DFT results

## La<sub>2</sub>BN<sub>3</sub> (001) surface (P2<sub>1</sub>/c)
DFT (r2SCAN) results
remark: perhaps lowered by a distortion
surface energy σ: 0.9 J/m²

## NaPd<sub>2</sub>Pt<sub>6</sub>Si<sub>6</sub> (201) surface (Cmm2)
DFT (r2SCAN) results
surface energy σ: 1.2 J/m²